We ran PBE on Sn3Se2Te in P-3m1 and found that its lattice parameter a is 4.360 Å and its unit cell dimension c is 10.68 Å.